Formula, Space group, Case, Functional, Remark, Result
TaNbNi2Al4, Cm, "(010) surface, 9.4 Å film", BEEF-vdW, doubtful: it includes the strain energy of another functional's geometry, surface energy 1.97 J/m²
orthorhombic Al1 Ga5 Mn2, #21, -, BLYP, doubtful: it includes the strain energy of another functional's geometry, formation energy 0.11 eV per atom